At the HSE level, ordered CsAuTe2.5Se0.5 (C2) (remark: doubtful: it includes the strain energy of another functional's geometry) shows an energy of mixing ΔE_mix (reference states: CsAuSe3 and CsAuTe3, both in space group C2/c) of 6.825 meV/atom.